Simulation summary

Task: estimate the GGA-PBEsol result for ScZrP2(11-20) surface (R-3m, No. 166) (3.7 Å film).
Answer: vacuum work function 3.75 eV

Task: estimate the HSE06 result for Ga2GeSe(110) surface (I-42d, No. 122) (8.1 Å film).
Answer: average nearest-neighbor distance 2.458 Å, film thickness (nucleus to nucleus) 7.069 Å and shortest interatomic distance 2.413 Å

Q: What does OFR2 give for neptunium diboride (P6/mmm, No. 191)?
A: The D(E) averaged from about 0.4 eV below to about 0.4 eV above EF is 0.843 states/eV per atom and the maximum spin magnetic moment on a single atom is 1.886 μ_B.

Q: What does optPBE-vdW give for MoSiGe (Cmmm)?
A: The D(E) averaged from about 0.4 eV below to about 0.4 eV above EF is 0.179 states/eV per atom.

Task: estimate the LDA result for Cr3AgO8 (P-1, No. 2).
Answer: maximum spin magnetic moment on a single atom 2.730 μ_B

Q: What does HSE06 give for Ti4InGeN2 (P-6m2, No. 187)?
A: The D(E) averaged from about 0.2 eV below to about 0.2 eV above EF is 0.391 states/eV per atom.

Task: estimate the LDA result for Mo incorporated on the Ru sublattice in YMnRuC2 (I-4m2, No. 119) (1 in 5) (remark: doubtful: it includes the strain energy of another functional's geometry).
Answer: energy of substitution 0.60 eV

Task: estimate the LDA result for a (100)-oriented film of MgMnGe (about 8 Å thick, with Ga for the outermost Mg).
Answer: vacuum work function 4.58 eV

Task: estimate the HSEsol result for the (110) surface of Ca2CdAs2 (Cmc21) (12.4 Å film).
Answer: ionization potential (IP) 3.60 eV

Q: What does r²SCAN give for Zn substituting for Ni in WNiAl2 (Fm-3m) (1 in 8)?
A: The a is 6.033 Å, the ⟨d⟩ from the doped site to its 8 NNs is 2.697 Å and the volume change per atom is 1.011 %.

Q: What does GGA-PBEsol give for the (010) surface of W3B (Cmcm) (13.8 Å film)?
A: The computed electronic band gap is 0.00 eV.

Task: estimate the r²SCAN+SOC result for a neutral Cu-on-Au antisite (next to 4 Au and 8 Cu) in Au3Cu5 (Cmmm, No. 65) (32-atom cell, Cu-rich) (remark: doubtful: it includes the strain energy of another functional's geometry).
Answer: E_f -0.01 eV

Q: What does GGA-PBEsol give for ZnHg3Ge2Te8 (C2)?
A: The V/N is 31.1 Å^3/atom.

Q: What does GGA-PBEsol give for Ba6Hf3ZrO14 (Amm2, No. 38)?
A: The mixing energy relative to Ba3Hf2O7 and Ba3Zr2O7 in the I4/mmm structure is 0.097 meV/atom.

Q: What does GGA-PBEsol give for CaNi4Ge6(100) surface (I-42m, No. 121) (9.4 Å film)?
A: The D(E) averaged from about 0.2 eV below to about 0.2 eV above EF is 0.543 states/eV per atom.

Q: What does GGA-PBEsol give for ScNi2P2(100) surface (I4/mmm, No. 139) (5.6 Å film)?
A: The D(E) averaged from about 0.2 eV below to about 0.2 eV above EF is 0.658 states/eV per atom.

Q: What does r²SCAN give for orthorhombic nickel monogermanide(110) surface (Pnma, No. 62) (5.8 Å film)?
A: The vacuum work function is 4.58 eV.

Task: estimate the PET-MAD-S 1.6 (machine-learned potential) result for a neutral missing C atom (site 5 of 7) in Hf4Zr3C7 (R3m, No. 160) (42-atom cell, from the pure elements).
Answer: E_f 1.11 eV

Task: estimate the SOGGA result for a neutral missing La atom in LaCu2Al3 (P6/mmm, No. 191) (72-atom cell, from the pure elements) (remark: doubtful: it includes the strain energy of another functional's geometry).
Answer: E_f 4.58 eV

Task: estimate the PBEsol+SOC result for a neutral Mg interstitial in Mg6NiO8 (Fm-3m, No. 225) (30-atom cell).
Answer: cell spin magnetic moment 2 μ_B, maximum spin magnetic moment on a single atom 0.775 μ_B and maximum absolute local orbital moment 0.110 μ_B

Q: What does GGA-PBEsol give for Pt2Ni(001) surface (I4/mmm, No. 139) (5.5 Å film)?
A: The vacuum work function is 5.64 eV.

Q: What does r²SCAN give for a neutral missing Y atom (6-fold site) in Y3Zr2N4 (P-3m1, No. 164) (36-atom cell, from the pure elements)?
A: The E_f is 4.23 eV.

Q: What does GGA-PBEsol give for Sb substituting for S (next to 4 Cd) in Cd3HgS4 (P-4m2) (1 in 16) (remark: doubtful)?
A: The cell spin magnetic moment is 0.333 μ_B and the maximum spin magnetic moment on a single atom is 0.097 μ_B.

Q: What does r²SCAN+rVV10 give for CrFeRh14 (P4/mmm, No. 123) (remark: doubtful)?
A: The D(E) averaged from about 0.4 eV below to about 0.4 eV above EF is 1.155 states/eV per atom, the DOS spin polarization near EF is 6.87 % and the maximum spin magnetic moment on a single atom is 3.420 μ_B.

Task: estimate the PBEsol+DMFT result for vanadium(III) oxyfluoride (Pnma, No. 62).
Answer: computed electronic band gap 2.34 eV

Task: estimate the HSE06 result for KTi3O6 (P21/m).
Answer: D(E) averaged from about 0.4 eV below to about 0.4 eV above EF 0.091 states/eV per atom, DOS spin polarization near EF 85.80 % and maximum spin magnetic moment on a single atom 0.418 μ_B

Task: estimate the r²SCAN+D3(BJ)-ATM result for N incorporated on the O sublattice in strontium indium oxide (Fd-3m, No. 227) (1 in 16).
Answer: energy of substitution 5.04 eV

Task: estimate the r²SCAN+SOC result for CsNa2F3(010) surface (Immm, No. 71) (4.6 Å film).
Answer: computed smallest direct gap 6.092 eV

Q: What does r²SCAN give for a neutral missing Ta atom (site 4 of 4) in Ta15Ru (Pm-3m, No. 221) (32-atom cell)?
A: The D(E) averaged from about 0.4 eV below to about 0.4 eV above EF is 1.068 states/eV per atom.

Task: estimate the r²SCAN result for a neutral missing Al atom in a sheet of CoAlCl6 (32-atom cell) (remark: doubtful: the run may have ended in a false, metastable or unconverged electronic or spin state).
Answer: electron affinity 7.33 eV

Task: estimate the TM result for Hf incorporated on the Sc sublattice (next to 2 As, 3 P and 1 Sb) in Sc6P3As2Sb (P-1, No. 2) (1 in 18).
Answer: D(E) averaged from about 0.4 eV below to about 0.4 eV above EF 0.178 states/eV per atom

Q: What does HISS give for Bi5Se8(001) surface (F-43m, No. 216) (17.9 Å film) (remark: doubtful: it includes the strain energy of another functional's geometry)?
A: The surface formation energy is 0.12 J/m2.